First-principles data

fluorine impurity at the CSL Σ9 (221)[1-10] symmetric tilt boundary in fcc iridium (most stable interstitial site, one solute atom per 0.89 nm²) was studied in r²SCAN (remark: this method missed its lab check), where its segregation energy relative to a substitutional site in bulk Ir (negative = favorable segregation) equals -0.55 eV.